First-principles data

* As1 Mn1 Nd1 O1 [P4/nmm, tetragonal]: r2SCAN MFA critical temperature neglecting the 4f magnetic moments 1490 K, Weiss temperature neglecting the 4f magnetic moments -2450 K, total magnon bandwidth W_mag 183 meV, maximum spin wave speed c_max 25 km/s
* Ge4 Rh6 Zr1 [P-6m2, hexagonal]: r2SCAN volume 15.1 Å³ per atom
* Al2 Sc4 Zr1 [R-3m, rhombohedral]: r2SCAN average Sc Bader charge 1.07 e, average Zr Bader charge 0.26 e, average Al Bader charge -2.27 e
* Hg2 O6 Pd1 Pu1 [C2/m, monoclinic]: r2SCAN effective mass of holes in the b direction 1.6 m_e, m* of holes at 6° from the c-axis 3.1 m_e, m_h at 6° to the (100) plane normal 18 m_e